DFT results

Y5Te [P4/mmm] was studied in DFT-HSE06, where its electronic density of states near the Fermi level (within about 0.4 eV) equals 1.131 states/eV per atom.
Ag4Zn3 [I4/mmm] was studied in optB88-vdW (remark: doubtful), where its electronic density of states near the Fermi level (within about 0.4 eV) equals 0.282 states/eV per atom.
A neutral scandium-on-zinc antisite defect (ScZn) (6-fold site) in Sc2Au2Zn3 [C2/m] (28-site supercell) was studied in DFT-PBEsol, where its electronic density of states near the Fermi level (within about 0.4 eV) equals 0.544 states/eV per atom.
Within r2SCAN+SOC, neutral interstitial carbon (C_i) in TiHf4NbC6 [P3m1] (48-site supercell) is found to have an electronic density of states near the Fermi level (within about 0.4 eV) of 0.199 states/eV per atom.
Within r2SCAN+D3(BJ)+SOC, NbSnS2Se2 [P-3m1] is found to have an electronic density of states near the Fermi level (within about 0.4 eV) of 0.302 states/eV per atom.
Within DFT-PBEsol, Bi substituting for Sn in TaSn2 [P3112] (1 in 18) is found to have an electronic density of states near the Fermi level (within about 0.4 eV) of 0.437 states/eV per atom.
A neutral nickel-on-aluminum antisite defect (NiAl) (next to 6 Al, 6 Ni and 2 Rh) in RhNi4CuAl6 [Amm2] (24-site supercell) was studied in DFT-r2SCAN, where its electronic density of states near the Fermi level (within about 0.4 eV) equals 0.443 states/eV per atom.
Within DFT-r2SCAN, strontium-site lanthanum (La_Sr) in α-Sr2VO4 (1-in-10 replacement) is found to have an electronic density of states near the Fermi level (within about 0.4 eV) of 0.237 states/eV per atom, a degree of spin polarisation around EF of 96.58 %, a total spin moment ms of the cell of 6 Bohr magnetons and a maximum local spin moment of 1.144 Bohr magnetons.
The neutral iron vacancy (VFe) (3-fold site) in Fe2SnBiO6 [R3] (40-site supercell) was studied in DFT-HSE06 (remark: not the ground state; doubtful: the run may have ended in a false, metastable or unconverged electronic or spin state), where its electronic density of states near the Fermi level (within about 0.4 eV) equals 0.139 states/eV per atom.
Palladium-site indium (InPd) (8-fold site) in Sr2CaPd3Sb4 [C222] (1-in-9 replacement) was studied in r2SCAN-L, where its electronic density of states near the Fermi level (within about 0.4 eV) equals 0.383 states/eV per atom.
A neutral Ba vacancy in Ba2SrZn2Ga2 [R-3m] (28-atom cell) was studied in optB88-vdW, where its electronic density of states near the Fermi level (within about 0.4 eV) equals 0.745 states/eV per atom.
A neutral La vacancy in MgLaSn [P4/nmm] (24-atom cell) was studied in DFT-HSE06, where its electronic density of states near the Fermi level (within about 0.4 eV) equals 0.504 states/eV per atom.
CrPdPt2 [P4/mmm] was studied in DFT (LDA), where its electronic density of states near the Fermi level (within about 0.4 eV) equals 1.091 states/eV per atom, its degree of spin polarisation around EF equals 58.85 %, its maximum local spin moment equals 2.517 Bohr magnetons, its E_MCA (positive: easy axis, negative: easy plane) equals -0.883 meV/atom, its K_MCA (> 0 for an easy axis) equals -10.17 MJ/m³ and its mL (most magnetic element) equals 0.037 Bohr magnetons.
Ti2MoNi [Fm-3m] was studied in MS-PBEl, where its electronic density of states near the Fermi level (within about 0.4 eV) equals 0.616 states/eV per atom.
Nb substituting for Ta in TaNi6Ga [P4/mmm] (1 in 4) was studied in DFT-PBEsol (remark: doubtful: the average over energy may be far from the value at the Fermi level itself, and can even change the other way), where its electronic density of states near the Fermi level (within about 0.4 eV) equals 0.437 states/eV per atom.
Substitutional magnesium (MgSb) in rhombohedral Sb [R-3m] (1-in-32 replacement) was studied in r2SCAN+SOC, where its electronic density of states near the Fermi level (within about 0.4 eV) equals 0.203 states/eV per atom.